SnGe4Si (P3m1); DFT (r2SCAN); average DOS within approximately ±0.4 eV of the Fermi level: 0.052 states/eV per atom
Sn3Fe6SiGe2 (P3m1); RPBE; average DOS within approximately ±0.4 eV of the Fermi level: 0.850 states/eV per atom; spin polarization near the Fermi level: -37.40 %; highest spin moment of any atom: 1.699 μ_B
Mo2W3N5 (Cm), Ta substitutional on W (Ta_W) (site 3 of 3), 16.7% Ta substitution; DFT (r2SCAN) (remark: doubtful: the cells may differ in a second way, such as a distortion that only some of them made, so their differences needn't come from the stated change); average DOS within approximately ±0.4 eV of the Fermi level: 0.462 states/eV per atom
dipalladium silicide (P-62m); DFT (r2SCAN); average DOS within approximately ±0.4 eV of the Fermi level: 0.213 states/eV per atom
TaWTe4 (P-6m2), vanadium substitutional on Ta, 1 out of 4; DFT (LDA); average DOS within approximately ±0.4 eV of the Fermi level: 0.408 states/eV per atom; spin polarization near the Fermi level: -5.65 %; total spin moment per cell: 1.709 μ_B; highest spin moment of any atom: 1.221 μ_B
Ni2P (P-62m); DFT (PBEsol); average DOS within approximately ±0.4 eV of the Fermi level: 0.529 states/eV per atom
Al4CuRu (P4/mmm); DFT (PBEsol); average DOS within approximately ±0.4 eV of the Fermi level: 0.378 states/eV per atom
ZnLaO2 (P4/mmm); MS2; average DOS within approximately ±0.4 eV of the Fermi level: 0.252 states/eV per atom
Cu2NiCo (Cm), Al substitutional on Co (Al_Co) (next to 2 Co, 5 Cu and 5 Ni), 1 out of 6; r2SCAN+rVV10; average DOS within approximately ±0.4 eV of the Fermi level: 0.655 states/eV per atom; spin polarization near the Fermi level: -49.31 %; total spin moment per cell: 11.29 μ_B; highest spin moment of any atom: 1.959 μ_B
Sr2Sc2CAs2 (P-6m2); DFT (r2SCAN); average DOS within approximately ±0.4 eV of the Fermi level: 0.354 states/eV per atom
Mg4CdSeTe4 (R-3m), Sb substitutional on Mg (Sb_Mg) (next to 6 Te), 6.25% Sb substitution; DFT (r2SCAN); average DOS within approximately ±0.4 eV of the Fermi level: 0.094 states/eV per atom
TaSiC2 (P3m1), As substituting for C (next to 1 Si and 3 Ta), 6.25% As; DFT (PBE); average DOS within approximately ±0.4 eV of the Fermi level: 0.278 states/eV per atom
GaCr3 (Pm-3n), Zn substitutional on Ga (Zn_Ga), 1 out of 8; DFT (PBEsol); average DOS within approximately ±0.4 eV of the Fermi level: 0.656 states/eV per atom
eta2-CuAl (C2/m), Ga substitutional on Al (Ga_Al) (next to 3 Al and 8 Cu), 20% Ga substitution; DFT (r2SCAN); average DOS within approximately ±0.4 eV of the Fermi level: 0.201 states/eV per atom
NbTaHfC3 (P3m1), Zr substitutional on Nb (Zr_Nb), 1 out of 4; DFT (PBEsol); average DOS within approximately ±0.4 eV of the Fermi level: 0.278 states/eV per atom
Nb5TaO9Se3 (P31m); PBE+D3(BJ); average DOS within approximately ±0.4 eV of the Fermi level: 0.643 states/eV per atom; mixing enthalpy with respect to P3m1 Ta2O3Se and P3m1 Nb2O3Se: -2.985 meV atom⁻¹
α-SnO (P4/nmm); DFT (LDA); average DOS within approximately ±0.4 eV of the Fermi level: 0.049 states/eV per atom
AlGa (Pm), Zn substitutional on Al (Zn_Al) (next to 8 Al and 4 Ga), 1 out of 16; DFT (PBEsol) (remark: doubtful); average DOS within approximately ±0.4 eV of the Fermi level: 0.339 states/eV per atom
Al7CuCa2 (Cmm2), Zn substitutional on Al (Zn_Al) (site 5 of 5), 1 out of 21; DFT (PBEsol); average DOS within approximately ±0.4 eV of the Fermi level: 0.274 states/eV per atom
zirconium mononitride (P6_3/mmc); optB86b-vdW; average DOS within approximately ±0.4 eV of the Fermi level: 0.282 states/eV per atom
In4Al5Ni6 (R3); DFT (PBEsol); average DOS within approximately ±0.4 eV of the Fermi level: 0.316 states/eV per atom
PtCoSi2 (Pmc2_1); DFT (PBE); average DOS within approximately ±0.4 eV of the Fermi level: 0.262 states/eV per atom; Hill-averaged shear modulus GH: 94.92 GPa; Hill-averaged Young's modulus: 243.5 GPa; polycrystalline Poisson's ratio ν (Hill average): 0.283
MoWC (I-4m2), neutral C vacancy (V_C) (next to 4 Mo and 2 W), 30-atom simulation cell; DFT (r2SCAN); average DOS within approximately ±0.4 eV of the Fermi level: 0.431 states/eV per atom
TiNbC2 (R-3m), W substituting for Ti, 1 in 7; LAK; average DOS within approximately ±0.4 eV of the Fermi level: 0.310 states/eV per atom